First-principles data

We ran r2SCAN on HfNiS2 (P2_1/m, No. 11) and found that its density is 7.41 g/cm³ and its cohesive energy is 5.52 eV/atom.
When Co5Si3Ta4 (C2/m, No. 12) is calculated with r2SCAN, the density is 12.09 g/cm³, the energy above competing phases is 54 meV/atom, the cohesive energy is 6.28 eV/atom and the states at Fermi level is 0.74 per eV per atom.
We ran r2SCAN on UIr2As2 (P4/nmm) and found that its density is 14.20 g/cm³, its energy above competing phases is 130 meV/atom, its cohesive energy is 5.70 eV/atom and its states at Fermi level is 0.51 per eV per atom.
When (PCl4)(ICl2) (P-421m) is calculated with r2SCAN+D4, the density is 2.49 g/cm³ and the energy above competing phases is -23 meV/atom. As measured, it has a density of 2.53 g/cm³ (tetragonal, single crystal, X-ray density from lattice constants, X-ray diffraction).
When L12 NbRu3 (Pm-3m) is calculated with r2SCAN, the density is 11.33 g/cm³, the cohesive energy is 6.48 eV/atom and the states at Fermi level is 1.03 per eV per atom.
When Be2(BH4)F3 (C2) is calculated with r2SCAN+rVV10, the density is 1.54 g/cm³, the energy above competing phases is 30 meV/atom and the cohesive energy is 4.24 eV/atom.
We ran r2SCAN+U on AcCe3F8Te2 (Pmc2_1, No. 26) and found that its density is 6.85 g/cm³ and its energy above competing phases is -5 meV/atom.
We ran r2SCAN+U+rVV10 on OV (Pmmn, No. 59) and found that its density is 5.61 g/cm³. In the lab, OV (Fm-3m) shows a density of 5.758 g/cm³.
When F5H4K (C2/m, No. 12) is calculated with r2SCAN+rVV10, the density is 2.13 g/cm³, the energy above competing phases is 28 meV/atom and the cohesive energy is 3.47 eV/atom. Measurements on F5H4K (scheelite type, I41/a) find a density of 1.7 g/cm³ (single crystal, X-ray density, single-crystal X-ray diffraction).
We ran r2SCAN+rVV10 on Cu2O3Tl2 (C2/m, No. 12) and found that its density is 8.40 g/cm³ and its cohesive energy is 3.79 eV/atom.
When Na3Se (Pm-3m, No. 221) is calculated with PBE, the density is 2.44 g/cm³, the energy above competing phases is 252 meV/atom, the cohesive energy is 2.02 eV/atom and the states at Fermi level is 0.87 per eV per atom.
When O6Sr3W (P2_1/c, No. 14) is calculated with r2SCAN, the density is 6.11 g/cm³, the energy above competing phases is 6 meV/atom and the cohesive energy is 6.03 eV/atom.
When BaB2O4 (Imma) is calculated with r2SCAN, the density is 4.51 g/cm³, the energy above competing phases is 66 meV/atom and the cohesive energy is 6.52 eV/atom. In the lab, BaB2O4 (β, R3c) shows a density of 3.85 g/cm³ (single crystal).
We ran r2SCAN on CaO6Ta2 (Pmc2_1, No. 26) and found that its density is 7.12 g/cm³, its energy above competing phases is 28 meV/atom and its cohesive energy is 7.16 eV/atom.
When Co2O7V2 (Fdd2, No. 43) is calculated with r2SCAN+U, the density is 3.87 g/cm³ and the energy above competing phases is 20 meV/atom.
When CrI6LiRb2 (P-3m1, No. 164) is calculated with r2SCAN+rVV10, the density is 4.42 g/cm³, the energy above competing phases is 11 meV/atom and the cohesive energy is 2.79 eV/atom.
When FeIrMn (I4mm, No. 107) is calculated with r2SCAN, the density is 12.33 g/cm³, the energy above competing phases is 147 meV/atom, the cohesive energy is 5.18 eV/atom and the states at Fermi level is 0.59 per eV per atom.
When Br8SnThZn (I-4, No. 82) is calculated with optB86b-vdW, the density is 5.19 g/cm³ and the energy above competing phases is 46 meV/atom.
When CoSe2Zn (P-4m2, No. 115) is calculated with r2SCAN, the density is 5.34 g/cm³, the energy above competing phases is 0 meV/atom and the cohesive energy is 3.39 eV/atom.
When Al2Ni2O5 (C2/m, No. 12) is calculated with r2SCAN+U, the density is 4.95 g/cm³ and the energy above competing phases is 39 meV/atom.
We ran PBE on CsF6KSi (F-43m, No. 216) and found that its density is 2.99 g/cm³, its energy above competing phases is 37 meV/atom and its cohesive energy is 4.57 eV/atom.
When AlTc2U (Fm-3m, No. 225) is calculated with PBE, the density is 11.35 g/cm³, the energy above competing phases is 95 meV/atom, the cohesive energy is 6.09 eV/atom and the states at Fermi level is 1.49 per eV per atom.
When AuCrS2 (R-3m) is calculated with PBE, the density is 6.78 g/cm³ and the cohesive energy is 3.85 eV/atom.
We ran r2SCAN on CrFe3KO7 (P3, No. 143) and found that its density is 3.95 g/cm³ and its cohesive energy is 5.02 eV/atom.